Simulation summary

Compound, Space group, System, Theory, Remark, Result
Al2 Ni1, Fm-3m, -, r2SCAN, -, volume 15 Å³ per atom
Ir1 La1 Si3, I4mm, -, HSE06, -, density of states within about 0.2 eV of the Fermi level 0.250 states/eV per atom
MgAlAsO, Pca21, -, r2SCAN, -, formation energy -1.6 eV per atom
Ag1 Cl6 Cs1 Sn1, P312, -, r2SCAN, doubtful, hole mass (harmonic mean over directions) 5.987 m_e
Cu2 Mg1 S4 Si1, Pc, -, PBEsol, without LO-TO splitting, highest zone-center phonon frequency 511 cm⁻¹
C1 Mg1 Sn1 Ti2, P4/mmm, -, HISS, -, calculated band gap 0.0 eV
Br5 Cd1 Cl1 Rb1 Y1, P1, -, r2SCAN, doubtful, hole mass (harmonic mean over directions) 3.343 m_e
RbLi2VO4, I-42m, on the lattice of KLi2VO4, HSE06, -, calculated band gap 5.3 eV